Pb6SeS5 (C2/m); r²SCAN+rVV10; vibrational free energy (50 K): 18 meV/atom; vibrational free energy (100 K): 9 meV/atom; vibrational free energy (200 K): -22 meV/atom; vibrational free energy (298 K): -64 meV/atom; vibrational free energy (600 K): -240 meV/atom; vibrational free energy (1000 K): -532 meV/atom
AlB2 (P6/mmm); r2SCAN; vibrational free energy (50 K): 95 meV/atom; vibrational free energy (100 K): 94 meV/atom; vibrational free energy (200 K): 90 meV/atom; vibrational free energy (298 K): 80 meV/atom; vibrational free energy (600 K): 21 meV/atom; vibrational free energy (1000 K): -110 meV/atom
Rb2Zn3O4 (C2/c); r2SCAN; vibrational free energy (50 K): 46 meV/atom; vibrational free energy (100 K): 43 meV/atom; vibrational free energy (200 K): 28 meV/atom; vibrational free energy (298 K): 3 meV/atom; vibrational free energy (600 K): -111 meV/atom; vibrational free energy (1000 K): -321 meV/atom
PrBi2O4Cl (P4/mmm); r2SCAN; vibrational free energy (50 K): 46 meV/atom; vibrational free energy (100 K): 42 meV/atom; vibrational free energy (200 K): 27 meV/atom; vibrational free energy (298 K): 2 meV/atom; vibrational free energy (600 K): -114 meV/atom; vibrational free energy (1000 K): -325 meV/atom
ErAgW2O8 (C2/m); r2SCAN; vibrational free energy (50 K): 67 meV/atom; vibrational free energy (100 K): 64 meV/atom; vibrational free energy (200 K): 52 meV/atom; vibrational free energy (298 K): 32 meV/atom; vibrational free energy (600 K): -63 meV/atom; vibrational free energy (1000 K): -245 meV/atom
CoHfF6 (R-3); r²SCAN+U; vibrational free energy (50 K): 49 meV/atom; vibrational free energy (100 K): 46 meV/atom; vibrational free energy (200 K): 32 meV/atom; vibrational free energy (298 K): 9 meV/atom; vibrational free energy (600 K): -101 meV/atom; vibrational free energy (1000 K): -305 meV/atom
low-temperature Li3AsO4; r2SCAN; vibrational free energy (50 K): 81 meV/atom; vibrational free energy (100 K): 80 meV/atom; vibrational free energy (200 K): 74 meV/atom; vibrational free energy (298 K): 62 meV/atom; vibrational free energy (600 K): -7 meV/atom; vibrational free energy (1000 K): -154 meV/atom
CaLaCrTiO6 (Pc); r²SCAN+U; vibrational free energy (50 K): 64 meV/atom; vibrational free energy (100 K): 63 meV/atom; vibrational free energy (200 K): 55 meV/atom; vibrational free energy (298 K): 39 meV/atom; vibrational free energy (600 K): -47 meV/atom; vibrational free energy (1000 K): -216 meV/atom
TlCu2O2 (Imma); r2SCAN; vibrational free energy (50 K): 46 meV/atom; vibrational free energy (100 K): 41 meV/atom; vibrational free energy (200 K): 22 meV/atom; vibrational free energy (298 K): -6 meV/atom; vibrational free energy (600 K): -132 meV/atom; vibrational free energy (1000 K): -356 meV/atom
Na2UTeO7 (Ama2); r2SCAN; vibrational free energy (50 K): 62 meV/atom; vibrational free energy (100 K): 60 meV/atom; vibrational free energy (200 K): 49 meV/atom; vibrational free energy (298 K): 30 meV/atom; vibrational free energy (600 K): -65 meV/atom; vibrational free energy (1000 K): -247 meV/atom
Tl2Au2P2Se6 (C2/m); r²SCAN+rVV10; vibrational free energy (50 K): 25 meV/atom; vibrational free energy (100 K): 16 meV/atom; vibrational free energy (200 K): -16 meV/atom; vibrational free energy (298 K): -57 meV/atom; vibrational free energy (600 K): -229 meV/atom; vibrational free energy (1000 K): -515 meV/atom
wurtzite GaN (P63mc); r2SCAN; vibrational free energy (50 K): 78 meV/atom; vibrational free energy (100 K): 77 meV/atom; vibrational free energy (200 K): 71 meV/atom; vibrational free energy (298 K): 57 meV/atom; vibrational free energy (600 K): -16 meV/atom; vibrational free energy (1000 K): -168 meV/atom